DFT results

When Sc3Y2N5 [C2/m] is calculated with GGA-PBEsol, the mean distance from the Y site to its 6 nearest neighbours is 2.364 Å.
When Sc3YIn2N6 [C2/m] is calculated with DFT-LDA, the mean distance from the Y site to its 6 nearest neighbours is 2.294 Å.
When Sc2YAl3N6 [C2/m] is calculated with GGA-PBE, the mean distance from the Y site to its 6 nearest neighbours is 2.274 Å.
We ran GGA-PBEsol on CsYGa4H4 [P2/m] and found that its mean distance from the Y site to its 6 nearest neighbours is 2.329 Å.
When Sc3Y2AlN6 [Cm] is calculated with GGA-PBEsol, the mean distance from the Y site to its 6 nearest neighbours is 2.350 Å.
We ran PBE+D3(BJ) on YTaCl8 [P2] and found that its mean distance from the Y site to its 6 nearest neighbours is 2.675 Å.